First-principles data

Task: estimate the r2SCAN+rVV10 result for the reaction HfCl4 → HfCl3* + Cl* (opening one of the surface's Si-O bonds) on α-cristobalite SiO2(101) with 4.9 Si-H per nm² (1.63 nm² cell).
Answer: dTS(Hf–O) of the bond formed in the reaction 2.07 Å, dTS(Cl–Si) of the bond formed in the reaction 2.13 Å, dTS(Hf–Cl) of the bond cleaved in the reaction 4.19 Å, dTS(O–Si) of the bond cleaved in the reaction 1.93 Å and lower limit of the transition-state imaginary frequency 14 cm⁻¹

Task: estimate the r2SCAN+rVV10 result for the reaction Hf(OtBu)4 → Hf(OtBu)3* + OtBu* (Hf(OtBu)4 = tetrakis(tert-butoxo)hafnium) on non-crystalline Ta2O5 with 4.7 surface OH groups per square nanometer (supercell area of 1.27 nm²) (remark: crowded by its periodic images; one patch of a glass that a learned potential made; the slab has a lower form).
Answer: dTS(Hf–O) of the bond formed in the reaction 2.36 Å, dTS(O–Ta) of the bond formed in the reaction 1.98 Å, dTS(Hf–O) of the bond cleaved in the reaction 2.82 Å and lower limit of the transition-state imaginary frequency 67 cm⁻¹